DFT results

| compound | symmetry | method | result |
|---|---|---|---|
| Ta3MgB8 | P6/mmm | r²SCAN+SOC | formation energy from the elements -0.60 eV per atom |
| Al2Ga3BP6 | P3m1 | DFT-r2SCAN | lowest zone-center optical phonon frequency (negative if imaginary) 58.02 1/cm |